DFT results

According to MACE-MPA-0 (machine-learned potential), IrWO4 [I41md] has a C44 of 95.80 GPa, a Voigt-Reuss-Hill Poisson ratio ν_VRH of 0.356, a longitudinal wave velocity of the polycrystalline aggregate of 5.636 km s⁻¹, a polycrystalline transverse sound velocity of 2.663 km s⁻¹ and a Debye temperature Θ_D from the average sound velocity of 393.6 K. At the hybrid DFT (HSE06) level, GaB2P3 [P3m1] (+0.8% biaxial strain in the (0001) plane) shows a V/N of 14.4 Å³ per atom. According to r2SCAN+rVV10, ScInTe3 [Cmc21] has a ΔH_f of -0.92 eV atom⁻¹. According to rVV10, HgSbO2F [P21/m] has a V/N of 16.6 Å³ per atom. At the DFT (PBEsol) level, Al3AsSb2 [P3m1] (-0.8% biaxial strain in the (0001) plane) shows a lowest ω_opt(Γ) (< 0 if imaginary) of 44.05 cm^-1, an average lattice thermal conductivity at 300 K of 27.75 W m⁻¹ K⁻¹, a basal-plane (⊥ c) lattice thermal conductivity at T = 300 K of 29.25 W m⁻¹ K⁻¹, a c-axis phonon thermal conductivity κ_ph at T = 300 K of 24.75 W m⁻¹ K⁻¹ and a directionally averaged lattice thermal conductivity at 300 K without isotope scattering of 28.16 W m⁻¹ K⁻¹. According to DFT (r2SCAN), Zn3InAl [P63mc] (remark: doubtful) has a c of 22.51 Å. At the PET-OMAD-S (machine-learned potential) level, ZrSnO4 [P21/c] shows a G_VRH of 77.10 GPa, a Young's modulus (Voigt–Reuss–Hill average) of 204.0 GPa, a Voigt-Reuss-Hill Poisson ratio ν_VRH of 0.323, a longitudinal wave velocity of the polycrystalline aggregate of 6.966 km s⁻¹, a polycrystalline transverse sound velocity of 3.561 km s⁻¹ and a Debye temperature Θ_D from the average sound velocity of 512.2 K. According to DFT (r2SCAN), Ag3TiF7 [Cm] has a ΔH_f of -2.31 eV atom⁻¹. According to Stillinger-Weber (force field), Cd4SSe3 [R3m] (+1% biaxial strain in the (0001) plane) has a lowest ω_opt(Γ) (< 0 if imaginary) of 51.55 cm^-1. According to r2SCAN+D3(BJ), HfW2S6 [P-31m] has a lowest ω_opt(Γ) (< 0 if imaginary) of -96.47 cm^-1. According to DFT-LDA, Ni3C [R-3c] (+2% biaxial strain in the (10-10) plane) has a V/N of 9.4 Å³ per atom. At the r2SCAN+rVV10 level, BaZrV2O8 [P-3m1] shows a calculated band gap of 3.44 eV. At the optB88-vdW level, La4N3 [Pm-3m] shows an average DOS within approximately ±0.2 eV of the Fermi level of 0.363 states/eV per atom. According to hybrid DFT (HSE06), Si5C [Cm] has a V/N of 16.7 Å³ per atom. According to PET-OMAD-S (machine-learned potential), ordered InP0.5As0.5 [P21/m] has a bulk modulus B_0 of 52 GPa. At the DFT (r2SCAN) level, ScAlN2 [Pmmn] shows a lowest ω_opt(Γ) (< 0 if imaginary) of 122.8 cm^-1, an average lattice thermal conductivity at 300 K of 11.40 W m⁻¹ K⁻¹ and a directionally averaged lattice thermal conductivity at 300 K without isotope scattering of 11.41 W m⁻¹ K⁻¹. At the DFT (r2SCAN) level, GaBNSb [Pmc21] shows an average DOS within approximately ±0.2 eV of the Fermi level of 0.202 states/eV per atom. According to DFT-LDA, Li3Ti3Ir3Sn2Si [Imm2] (remark: doubtful) has an electron effective mass of 0.86 m_0. At the PET-OMAD-S (machine-learned potential) level, copper indium telluride (CuInTe2) [I-42d] (-3% uniaxial strain along [100]) shows a lowest ω_opt(Γ) (< 0 if imaginary) of 45.29 cm^-1. According to r2SCAN+SOC, Pb2SeS [C2/m] (remark: doubtful: it includes the strain energy of another functional's geometry) has a ΔH_f of -0.62 eV atom⁻¹. At the DFT (r2SCAN) level, Y2ZrAs3 [I4/mmm] (remark: without LO-TO splitting) shows a highest optical phonon frequency at Γ of 225 cm^-1. At the vdW-DF-cx level, MgYLu2O [P4/mmm] (on the lattice of MgYSc2O) shows an average DOS within approximately ±0.2 eV of the Fermi level of 0.590 states/eV per atom. According to DFT (PBEsol), CuTlO2 [R-3m] (remark: without LO-TO splitting) has a highest optical phonon frequency at Γ of 615 cm^-1. At the DFT (PBEsol) level, Al3PAsSb [Cm] shows a lowest ω_opt(Γ) (< 0 if imaginary) of 72.92 cm^-1. According to PBEsol+D3, HgGaS2 [I4/mcm] (remark: doubtful: it includes the strain energy of another functional's geometry) has a ΔH_f of -0.47 eV atom⁻¹. According to hybrid DFT (HSE06), CoIrGe2 [Pmn21] (-1% uniaxial strain along [010]) (remark: doubtful: it relaxed to a cell whose proportions differ from the given one's by over 8%) has a calculated band gap of 0.00 eV. According to optB86b-vdW, Hf2AgNi3Al2 [P-4m2] has a V/N of 14.8 Å³ per atom. At the r2SCAN+D3(BJ) level, MgAg5 [P-62m] shows a V/N of 17.0 Å³ per atom. At the hybrid DFT (HSE06) level, ordered BaS0.75Te0.25 [Pmmm] shows a frequency of the highest optical mode at Γ in the computed cell of 203.1 cm^-1. At the DFT (PBEsol) level, SrAgI2Br [C2] (on the lattice of BaAgI2Br) shows a lowest ω_opt(Γ) (< 0 if imaginary) of 23.67 cm^-1, an average ε_∞ of 4.332 and a long-wavelength index of refraction (isotropic average) of 2.081. At the DFT-LDA level, Ag4Si [I-42m] shows a calculated band gap of 0.00 eV. At the DFT (r2SCAN) level, LiZnBiF6 [P3] shows a ΔH_f of -2.66 eV atom⁻¹.